* HfTe (hafnium telluride), thin film exposing the (112̄0) face, about 7 Å thick, with Se for the outermost Te: rev-vdW-DF2 ionization potential 3.77 eV
* Ir3Ni (P4/mmm), (110) surface, 5.7 Å film: HISS near-Fermi-level density of states (DOS, window half-width ≈ 0.2 eV) 0.690 states/eV per atom
* orthorhombic NbRh₅ intermetallic (Cmmm, No. 65), (100) surface plane, 7.7 Å film: HISS (remark: doubtful: it includes the strain energy of another functional's geometry) γ_surf 3.01 J/m2
* trigonal ordered Mg₀.₅Cd₀.₅Se (P3m1, No. 156), P_Se (site 5 of 6), 1 in 24: PET-OMat-S (machine-learned potential) energy of substitution 2.33 eV
* monoclinic TiHfTaSe₆ (titanium hafnium tantalum selenide) (Cm, No. 8), ultrathin sheet, 1 layer: HSE06+D3(BJ) theoretical E_gap 0.00 eV
* orthorhombic Ba₂CuGa₇ intermetallic (Cmm2, No. 35), Cd_Ga (site 2 of 5), 1 in 21: HSE06 (remark: doubtful) near-Fermi-level density of states (DOS, window half-width ≈ 0.4 eV) 0.303 states/eV per atom
* pilsenite (Bi4Te3) (R-3m), Pb substituting for Bi (6-fold site), 1 in 16: LDA (remark: doubtful: it includes the strain energy of another functional's geometry) energy of substitution -0.23 eV
* orthorhombic CsKAgSb (cesium potassium silver antimonide) (Ama2, No. 40): HISS (remark: doubtful) hole effective mass (harmonic mean over directions) 1.622 m0
* Mg5PdZn2 (Fmmm), Ni substituting for Pd, 1 in 4: GGA-PBEsol (remark: doubtful: the k-mesh, or the interpolation on it, may be too coarse) lattice parameter along the a axis 9.703 angstrom, unit cell dimension b 9.785 angstrom, unit-cell parameter c 12.38 angstrom
* trigonal ZrTi₄NbN₆ (zirconium titanium niobium nitride) (P3m1, No. 156), V_N× (site 4 of 6), 48-atom cell: HSE06 (remark: doubtful: the cells may differ in a second way, such as a distortion that only some of them made, so their differences needn't come from the stated change) near-Fermi-level density of states (DOS, window half-width ≈ 0.4 eV) 0.321 states/eV per atom
* Th2Zn17-type Y₂Fe₁₇N₃, V_Fe× (site 3 of 4), 44-atom cell, from the pure elements: SevenNet-0 (machine-learned potential) energy of formation 1.62 eV
* tetragonal YScAs (yttrium scandium arsenide) (P4/nmm, No. 129), (100) surface plane, 12.2 Å film: r2SCAN+SOC near-Fermi-level density of states (DOS, window half-width ≈ 0.2 eV) 0.968 states/eV per atom